{"compound": "monoclinic PtNi2", "space_group": "C2/m", "system": "(100) facet, 3.9 Å slab", "method": "HSE", "magnetic moment [μB/atom]": 0.97}
{"compound": "hexagonal TaCrB4", "space_group": "P6/mmm", "system": "(11-20) facet, 9.2 Å slab", "method": "TM", "magnetic moment [μB/atom]": 0.16}